First-principles data

1. HfAlGe [#63], (001) in-plane biaxial strain of -1.5%: LDA (VWN) calculated band gap 0.00 eV
2. ScGeSe3 [#36]: rev-vdW-DF2 calculated band gap 0.00 eV